Simulation summary

Within DFT (PBEsol), NpAsTe (100) (#129) (film thickness 6.1 Å) is found to have a surface energy γ of 1.12 J/m². ordered In₀.₂₅Ga₀.₇₅As₀.₂₅Sb₀.₇₅ (112̄0) (#160) (film thickness 10.8 Å) was studied in r2SCAN+D3(BJ)-ATM, where its surface energy γ equals 0.55 J/m². Sr₄RhAg (010) (#15) (film thickness 14.4 Å) was studied in r2SCAN meta-GGA, where its surface energy γ equals 0.40 J/m². Within r2SCAN meta-GGA, La₃PtTe₂ (100) (#139) (film thickness 4.5 Å) is found to have a surface energy γ of 0.77 J/m². LuNiAl₂ (001) (#63) (film thickness 6.8 Å) was studied in HSE06 hybrid DFT (remark: doubtful: it includes the strain energy of another functional's geometry), where its surface energy γ equals 1.94 J/m². Pt₄CuSn (100) (#12) (film thickness 8.8 Å) was studied in MACE-MPA-0 (machine-learned potential), where its surface energy γ equals 1.23 J/m². Within MACE-MPA-0 (machine-learned potential), the (10-10) surface of CaSb (P63/mmc) (12.3 Å film) (remark: doubtful: the cells may differ in a second way, such as a distortion that only some of them made, so their differences needn't come from the stated change) is found to have a surface energy γ of 0.57 J/m². Within SCAN, barium disulfide (010) (#15) (film thickness 7.0 Å) (remark: doubtful: it includes the strain energy of another functional's geometry) is found to have a surface energy γ of 0.71 J/m².